formula & space group & system & method & remark & result \\
\hline
aqueous HF etching of the Si–O bond in Si(C(CH3)3)(OH)2-OSiH3, a cluster model of a low-κ film or silane monolayer & - & associative attack at 1 molar etchant, with 3 more water molecules included explicitly & LC-ωPBE-D3(BJ)/SMD//B3LYP-D4 & this method missed its lab check; in ωB97M-V/SMD it lies below a neighboring minimum, so is no barrier from that side & Gibbs energy of the second transition state relative to the separated reactants (H transfer, 25 °C) 66.4 kJ/mol; Gibbs energy of the third transition state relative to the separated reactants (Si-O breaks, 25 °C) 64.3 kJ/mol \\
isolated Re adatom on Pd(111) & - & - & DFT-PBEsol & the same calculation in r2SCAN+rVV10 missed its lab check on barriers; functionals disagree on its spin & hopping diffusion barrier in the easiest direction 0.081 eV \\
a-In–Ga–Zn–O with cation ratio In:Ga:Zn = 3:2:1 & - & In atom (bonded to 4 O; 3.84 Å from the defect) at interstitial H (charge -1; as H on metal; nearest metals In at 1.8 Å, In at 2.2 Å, Ga at 3.0 Å, Zn at 3.6 Å and In at 3.7 Å) & DFT (r2SCAN) & such values missed their lab check, which had only other elements; a learned potential made the glass; usually not the lowest form at this charge; includes a lasting rearrangement of the glass & quadrupole coupling C_Q of ¹¹⁵In -176 MHz; field-gradient asymmetry η 0.17 \\
zinc-blende GaAs & - & Co_{i} center, charge +1, spin 1, about Td symmetry, nucleus: As with 4 Ga at 2.41 to 2.46 Å, 4.98 Å from the atom with the most spin, mean of 4 alike & PBEsol on HSE06 geometries & - & quadrupole coupling eQVzz/h of ⁷⁵As 28.5 MHz; net spin on the atom (in its Voronoi cell) 0.000 electrons \\
a-GaZnO (Ga:Zn = 5:1) & - & O atom (bonded to 2 Ga and 1 Zn; 3.67 Å from the defect) at an O vacancy (charge +2; the missing O was bonded to 2 Ga and 1 Zn; nearest metals Zn at 2.1 Å, Ga at 2.4 Å, Ga at 2.6 Å, Ga at 2.9 Å and Ga at 3.2 Å) & DFT (r2SCAN) & such values missed their lab check; a learned potential made the glass & quadrupole coupling C_Q of ¹⁷O -4.43 MHz; field-gradient asymmetry η 0.78 \\
Ge(111) with each topmost Ge atom capped by a single H & - & those unreacted Ge-H bonds that were held in place (4 per cell) around the step Ge-H* + SiMe3(NMe2) → Ge-SiMe3* + HNMe2, computational cell 1.2 nm² in area & finite-field PBEsol & not checked against measurements; the product may have lower forms; each bond is taken as a local mode & summed infrared intensity of their stretches (after the step, field normal to the surface) 75 km/mol \\
zinc-blende InP & - & P_{In}-Mg_{In}, lowest-energy configuration for each charge state & DFT (r2SCAN) & - & lowest principal value of the elastic dipole (positive if it expands the crystal) (charge +1, Fermi level at the valence band top) -8.1 eV; middle principal value of the elastic dipole (positive if it expands the crystal) (charge +1, Fermi level at the valence band top) -7.7 eV; highest principal value of the elastic dipole (positive if it expands the crystal) (charge +1, Fermi level at the valence band top) -6.9 eV \\
AlCl3 adsorbed on the (110) face of RhAl terminated by both aluminum and rhodium and already bearing 15.8 rhodium adatoms per square nanometer & - & slab area 1.01 × 10⁻¹⁴ cm² per cell & optB88-vdW//rev-vdW-DF2 & the same calculation in rev-vdW-DF2 missed its lab check on clean surfaces; an adsorbed state may be short-lived & adsorption energy (negative if bound) -2.38 eV \\
4H-SiC & P63mc & S on C's site next to interstitial N, in its lowest form at each charge & DFT (r2SCAN) & not checked against measurements & lowest principal value of the elastic dipole (positive if it expands the crystal) (charge +1, Fermi level at the valence band top) 9.8 eV; middle principal value of the elastic dipole (positive if it expands the crystal) (charge +1, Fermi level at the valence band top) 23.1 eV; highest principal value of the elastic dipole (positive if it expands the crystal) (charge +1, Fermi level at the valence band top) 51.0 eV \\
rutile SnO2 & P42/mnm & Co on Sn's site, in its lowest form at each charge & hybrid DFT (HSE06) & the supercell may bias an open shell's anisotropy; not checked against measurements & change in formation energy at a hydrostatic volume change of -1.5% (charge 0) -210 meV; change in formation energy at a hydrostatic volume change of +1.5% (charge 0) 196 meV; change in formation energy at -2% biaxial strain in the (001) plane (charge 0) -339 meV; change in formation energy at +2% biaxial strain in the (001) plane (charge 0) 269 meV; change in formation energy at -1% strain under uniaxial stress along [100] (charge 0) -32 meV; change in formation energy at +1% strain under uniaxial stress along [100] (charge 0) 32 meV \\
a-InGaO (In:Ga = 1:5) & - & O atom (neighbours Ga at 1.88 Å (which has 5 O), In at 2.01 Å (4 O), In at 2.09 Å (6 O)), no defects, quench #7, broadening = 1 eV, energy calibrated to expt. ZnO peak & r2SCAN with half a core hole & not checked against measurements; a learned potential made the glass & peak cross-section of the O K-edge absorption (1st of 3 peaks) 0.91 Mb; peak cross-section of the O K-edge absorption (2nd of 3 peaks) 0.85 Mb; peak cross-section of the O K-edge absorption (3rd of 3 peaks) 0.53 Mb \\
reaction Ru(C2H5)Cp(CO)2* + H* → RuCp(CO)2* + C2H6* on Ru(10-11) & - & - & r2SCAN+rVV10//rev-vdW-DF2 & this method puts whole depositions too far uphill & reaction energy (each species adsorbed separately) -0.76 eV \\
bare α-Al2O3(0001) & - & F atom (bonded to S, and to Al of the surface) of intact adsorbed SF4, coverage 0.73 per nm² & r2SCAN on r2SCAN+rVV10 geometries & partly dissociated, with a bond stretched by over 18%; at best metastable, as a reacted form is lower & Bader charge of F (ground state) -0.67 e \\
the aqueous cleavage of the Si-Si bond of SiH2(SiH3)-SiH3 (a cluster model of silicon) by water & - & 1 further explicit water, in pure water, direct path with no adduct & DLPNO-CCSD(T)/CBS//B3LYP-D4 plus ωB97M-V/SMD solvation & this method missed its lab check & Gibbs energy of the reactant complex relative to the separated reactants (25 °C) 22.0 kJ/mol; Gibbs energy of the transition state relative to the separated reactants (Si-O forms, Si-Si breaks and H transfer, 25 °C) 172.7 kJ/mol; Gibbs energy of the product complex relative to the separated reactants (25 °C) -36.2 kJ/mol \\
Si4O5N2 on Si(001) & - & N vacancy (charge +1; 1.9 Å into the amorphous Si4O5N2 from the interface; nearest its centre are O at 0.2 Å, Si at 1.7 Å and Si at 1.8 Å) in a stack & PBEsol on HSE06 geometries & atoms' shifts narrowly missed their lab check; one small model of the interface; atoms move off their sites & initial-state Si 2p binding-energy shift caused by the defect (one atom 3.3 Å from the defect's centre, the lower in value of 2 sorts there) 0.53 eV; initial-state Si 2p binding-energy shift caused by the defect (one atom 3.3 Å from the defect's centre, the higher in value of 2 sorts there) 0.72 eV; initial-state Si 2p binding-energy shift caused by the defect (one atom 3.5 Å from the defect's centre) 0.46 eV; initial-state O 1s binding-energy shift caused by the defect (one atom 3.5 Å from the defect's centre) 0.33 eV \\
reaction Co(tmeda)Cl2* → CoCl2* + tmeda* on Co/Si-terminated CoSi(100) precovered with 14.1 Si per nm² & - & 1.56 nm² cell, tmeda: tetramethylethylenediamine & harmonic transition-state theory on RPBE//rev-vdW-DF2 & the surface itself rearranges; a lower path, on which other bonds change too, may exist; only an estimate, as no saddle converged; may be too fast, as any rise to the separated fragments isn't counted; further bonds break past the saddle & log10 of the reaction probability per collision from the gas (300 °C) -9.4 \\
CoSi2 & Fm-3m & one added atom of rhodium, Co-site kick-out, with the displaced Co kept in the cell & DFT-PBEsol & not checked against measurements & formation energy relative to that of Rh's most stable site (extreme Co-rich limit, where a native defect costs no energy) 0.02 eV; formation energy relative to that of Rh's most stable site (extreme Si-rich limit, where a native defect costs no energy) 0.87 eV; formation energy relative to that of Rh's most stable site (chemical potentials midway between their two extremes) 0.44 eV \\
a-InGaO (In:Ga = 1:2) & - & Ga atom (neighbours O at 1.87, 1.89, 1.90, 1.91 and 2.34 Å; nearest metal Ga at 2.86 Å), defect-free, melt-quenched sample 5 & r2SCAN ΔSCF & not checked against measurements; a learned potential made the glass & core-level Ga 2p binding-energy shift (relative to its element's mean in the defect-free film) 0.13 eV \\
bare Ni(111) surface & - & ordered monolayer of the thiol C6H6S (R-SH → RS* + ½ H2, R = phenyl) & r2SCAN+rVV10 on rev-vdW-DF2 geometries & this kind of calculation missed its lab check; at one density or more, a ring has leant over, and binds through its carbons & packing density with the lowest energy per molecule (out of 3.21, 3.85 and 4.81) 3.21 molecules/nm² \\
zinc-blende GaP & - & Mo_{Ga} center, charge -1, atom: P with 1 Mo at 2.34 Å and 3 Ga at 2.36 Å, 2.3 Å from the defect & DFT (r2SCAN) & - & Bader charge of P (ground state) -0.79 e; change in the Bader charge of P (from the perfect crystal) 0.01 e \\
RhSi & Pnma & S trapped at a vacancy of Si, S next to 6 Rh and 2 Si & r2SCAN+rVV10 on rescaled r2SCAN geometries & not checked against measurements & binding energy of interstitial S to the vacancy (positive if they attract, without zero-point energy) 5.55 eV; binding energy of interstitial S to the vacancy (positive if they attract, with zero-point energy from r2SCAN) 5.58 eV \\
one K atom on free-standing monolayer 1H-MoSe2 with a vacancy of one Mo and three of its Se neighbours (cut from the upper face) & - & - & RPBE on r2SCAN+rVV10 geometries & not checked against measurements & barrier to pass through the sheet from where it lands (from above) 2.62 eV; barrier to pass through the sheet from where it lands (from below) 2.46 eV \\
the reaction Hf(CH3)2Cp2* + H* → Hf(CH3)Cp2* + CH4* on Hf/N-terminated HfN(100) & - & - & harmonic transition-state theory on optB88-vdW//rev-vdW-DF2 & the same calculation in rev-vdW-DF2 missed its lab check on barriers; further bonds break past the saddle & log10 of the backward rate constant in s⁻¹ (300 °C, per site at unit coverages) -6.3 \\
C & Fd-3m & Pd_{C} center, charge +1, spin 1/2, about C3v symmetry, nucleus: C with 4 C at 1.52 to 1.54 Å, 3.64 Å from the atom with the most spin, mean of 3 alike & hybrid DFT (HSE06) & - & principal ¹³C hyperfine value (smallest in size) 7.25 MHz; principal ¹³C hyperfine value (middle in size) 7.36 MHz; principal ¹³C hyperfine value (largest in size) 11.6 MHz; core-polarization part of the isotropic ¹³C hyperfine coupling -1.10 MHz \\
bare β-Si3N4 (0001) surface & - & C atom (bonded to 3 H and N; one of 4 alike) of intact adsorbed W(NtBu)2(NMe2)2, areal coverage of 0.67 per square nanometer & PBEsol ΔSCF on r2SCAN+rVV10 geometries & not checked against measurements; the surface is metastable, as it has a lower form; partly dissociated, with a bond stretched by over 18% & core-level C 1s binding-energy shift (relative to C bonded to 3 H and N in gaseous W(NtBu)2(NMe2)2) 0.15 eV \\
baddeleyite-type HfO2 & - & La_{Hf}-F_{O}, charge +1, spin 1/2, on the O site with 3 Hf at a mean 2.08 Å, about C1 symmetry, nucleus: Hf with 7 O at 2.02 to 2.28 Å, 3.92 Å from the atom with the most spin & r2SCAN on HSE06 geometries & the isotropic part lacks core polarization & isotropic ¹⁷⁷Hf hyperfine coupling a 1.55 MHz; axial ¹⁷⁷Hf hyperfine coupling b (A∥ = a + 2b) 3.33 MHz \\
CCHCHC* → CHCHC* + C* on Pt(111) & - & - & r2SCAN+rVV10//rev-vdW-DF2 & the same calculation in rev-vdW-DF2 missed its lab check & activation barrier from the adsorbed reactant 1.87 eV \\
silicon vacancy near the interface of SiO2 with the (001) surface of relaxed Si0.25Ge0.75 & - & 1.0 Å into the Si0.25Ge0.75 from interface 1, at a site bonded to 1 Ge + 1 O + 2 Si & hybrid DFT (HSE06) & one site in one model; its rebonding leaves an atom further out short of a bond & net spin moment (charge state 0) 0.00 μB; shortest distance across the vacancy, O-Si (charge state 0) 1.65 Å \\
clean Al(100) surface & - & one impact of a neutral 25 eV Ar atom, arriving at 90° to the surface plane, directed at a point 0.1 Å from the highest aluminum atom, line of approach 0.10 Å from top Al and 1.90 Å from Al 2.1 Å down from the top, target at 0 K, depths beneath the host's outermost atom, negative toward the vacuum & r2SCAN molecular dynamics & one trajectory, not a mean & gain in potential energy (at 63.2 fs) 7.57 eV; gain in potential energy (at 105.3 fs) 13.05 eV; gain in potential energy (at 147.7 fs) 11.30 eV; gain in potential energy (at 190.6 fs) 8.06 eV; gain in potential energy (at 245.1 fs) 6.82 eV; gain in potential energy (at 268.5 fs) 5.65 eV \\
α-quartz SiO2 & - & Li_{i}-Zr_{Si}, lowest-energy configuration for each charge state & DFT (r2SCAN) & not checked against measurements & lowest principal value of the elastic dipole (positive if it expands the crystal) (charge +1, Fermi level at the valence band top) 0.7 eV; middle principal value of the elastic dipole (positive if it expands the crystal) (charge +1, Fermi level at the valence band top) 2.8 eV; highest principal value of the elastic dipole (positive if it expands the crystal) (charge +1, Fermi level at the valence band top) 12.6 eV \\
Al2O3/Si(001) stack & - & Al atom (bonded to 4 O at 1.73 to 1.86 Å; 4.3 Å from the defect's centre; 3.2 Å into the amorphous Al2O3 from the interface) at a Si dangling bond (backed by two Si and one O) (charge -1; 0.6 Å into the Si from the interface) in a stack & hybrid DFT (HSE06) & one small model of the interface & intrinsic-atomic-orbital (IAO) charge of Al (ground state) 1.37 e \\
Gd-substituted polar orthorhombic HfO2 with Gd on 6.25% of cation sites and 1.56% of the O sites vacant to compensate it & - & in-plane lattice fixed to the polar phase's (111) plane at +1% biaxial strain, most stable orientation of this phase, one Hf30Gd2O63 special quasirandom structure & DFT-PBEsol & not checked against measurements & energy relative to the polar Pca21 film 0.0 meV per formula unit \\